DFT results

LiBi2RuO6 (space group P21/c) was studied in r2SCAN shifted to the HSE06 gap, where its n(589 nm) at 15° from the a axis equals 3.64, its refractive index n_b at 589 nm equals 3.87 and its 589 nm refractive index for polarization 20° off the c-axis equals 4.23.
Within r2SCAN+rVV10 shifted to the HSE06 gap, C6H6N2O8U (space group Pc) is found to have a n(589 nm) at 40° from the a axis of 1.74, a refractive index n_b at 589 nm of 1.82 and a 589 nm refractive index for polarization 31° off the c-axis of 1.86.
KPmO2 (space group R-3m) was studied in r2SCAN shifted to the HSE06 gap, where its ordinary refractive index at 589 nm equals 1.90 and its n_c(589 nm) equals 1.80.
C2H6O2N4 (space group P2_1/c) was studied in r2SCAN+rVV10 shifted to the HSE06 gap, where its n(589 nm) at 37° from the a axis equals 1.53, its refractive index n_b at 589 nm equals 1.74 and its 589 nm refractive index for polarization 38° off the c-axis equals 1.85.
Within r2SCAN+rVV10 shifted to the HSE06 gap, Sr2SnS4 (space group P2_1/c) is found to have a refractive index n_b at 589 nm of 2.36, a n(589 nm) at 16° from the a axis of 2.36 and a 589 nm refractive index for polarization 37° off the c-axis of 2.42.
Ba2ZnB2S6 (space group C2/m) was studied in r2SCAN shifted to the HSE06 gap, where its 589 nm refractive index for polarization 14° off the c-axis equals 2.14, its n(589 nm) at 12° from the a axis equals 2.47 and its refractive index n_b at 589 nm equals 2.52.
KLi2SbI6 (space group R-3) was studied in r2SCAN shifted to the HSE06 gap + SOC, where its ordinary refractive index at 589 nm equals 2.46 and its n_c(589 nm) equals 2.33.
Na8Sb2Po (space group Immm) was studied in r2SCAN+rVV10 shifted to the HSE06 gap, where its refractive index at 589 nm for light polarized along a equals 3.20, its refractive index n_b at 589 nm equals 3.25 and its n_c(589 nm) equals 3.18.
Within r2SCAN shifted to the HSE06 gap + SOC, Cs3Tl(SO4)2 (space group P-3m1) is found to have an ordinary refractive index at 589 nm of 1.68 and a n_c(589 nm) of 1.69.
C30H22N2O2S4 (space group P-1) was studied in r2SCAN+rVV10 shifted to the HSE06 gap, where its n (λ = 589 nm, E at 30° to b) equals 1.54, its n(589 nm) at 20° from the a axis equals 2.66 and its 589 nm refractive index for polarization 31° off the c-axis equals 3.59.
CaMo2O4 (space group Cm) was studied in r2SCAN+U shifted to the HSE06 gap, where its 589 nm refractive index for polarization 22° off the c-axis equals 2.31, its refractive index n_b at 589 nm equals 2.32 and its n(589 nm) at 35° from the a axis equals 2.35.
Within r2SCAN+rVV10 shifted to the HSE06 gap, TlBr2Cl (space group Pnna) is found to have a refractive index at 589 nm for light polarized along a of 2.47, a refractive index n_b at 589 nm of 2.43 and a n_c(589 nm) of 2.39.
RbTe3 (space group C2/m) was studied in r2SCAN+rVV10 shifted to the HSE06 gap, where its refractive index at 589 nm for light polarized along a equals 1.67, its refractive index at 589 nm normal to the ab plane equals 1.93 and its refractive index n_b at 589 nm equals 5.26.
Within r2SCAN shifted to the HSE06 gap, Na2GdTbO4 (space group I-4m2) is found to have an ordinary refractive index at 589 nm of 1.87 and a n_c(589 nm) of 1.91.
Sr3InN3 (space group P63/m) was studied in r2SCAN shifted to the HSE06 gap, where its ordinary refractive index at 589 nm equals 3.14 and its n_c(589 nm) equals 2.52.
C14H10N6 (space group P-1) was studied in r2SCAN+rVV10 shifted to the HSE06 gap, where its n (λ = 589 nm, E at 29° to b) equals 1.74, its 589 nm refractive index for polarization 46° off the c-axis equals 1.93 and its n(589 nm) at 34° from the a axis equals 2.00.